Relaxed structures from a DFT study of the aqueous cleavage of the Ta-O bond of TaO(OH)2-OTaO(OH)2 (a cluster model of Ta2O5) by acid hydrolysis with H3O⁺; 4 further explicit waters, hydrolysis

They can include metastable forms and fragments. Learned potentials proposed many of the starting structures.

The products' complex (15 H, 12 O and 2 Ta atoms, charge +1, singlet), relaxed in B3LYP-D4 in a continuum of water:
29
pbc="F F F"
O -0.288 0.834 1.868
Ta -2.001 1.443 0.642
O -3.567 1.649 -0.475
O -1.877 -0.455 -0.047
O -0.484 1.788 -0.655
Ta 2.082 -1.474 -0.594
O 3.669 -0.744 -1.366
O 1.876 -0.023 0.756
O 0.88 -0.057 -1.745
O 1.575 -2.683 -2
O -1.919 3.357 1.008
O 2.926 -2.784 0.508
O -2.918 1.091 2.308
O 0.149 -1.959 0.32
H -4.007 0.919 -0.935
H 0.034 2.602 -0.581
H 0.565 0.495 1.431
H 0.416 -0.352 -2.543
H 0.766 -2.825 -2.511
H 3.748 -0.034 -2.021
H 0.329 0.695 -1.305
H -1.524 4.044 0.452
H 3.178 -2.71 1.441
H 2.502 0.716 0.695
H -0.431 0.317 2.676
H -2.608 1.048 3.224
H -2.246 -0.688 -0.912
H -0.159 -2.869 0.182
H -0.664 -1.343 0.179

The reactants' complex (15 H, 12 O and 2 Ta atoms, charge +1, singlet), relaxed in B3LYP-D4 in a continuum of water:
29
pbc="F F F"
O 2.02 2.817 1.16
Ta 1.374 1.016 0.972
O 2.885 0.171 1.793
O -0.22 2.051 -0.206
O 0.522 -0.499 0.184
Ta -1.077 -1.576 -0.201
O -1.883 0.191 -0.769
O -0.365 -2.133 -1.918
O -0.505 -3.125 0.815
O -2.883 -2.293 -0.367
O 1.402 -0.275 -2.977
O -1.715 -0.866 1.872
O 2.38 1.061 -0.973
O 0.144 0.984 2.487
H 3.011 -0.784 1.903
H -0.607 2.858 0.166
H -0.855 -2.688 -2.544
H -0.723 -3.382 1.722
H -3.684 -1.823 -0.638
H -2.834 0.362 -0.721
H 1.989 0.557 -1.765
H 0.755 -0.945 -2.648
H 1.903 3.666 0.712
H -1.122 -0.146 2.224
H -0.977 1.415 -0.451
H 2.756 1.895 -1.297
H -2.621 -0.519 1.919
H 0.893 0.298 -3.572
H 0.035 1.71 3.12
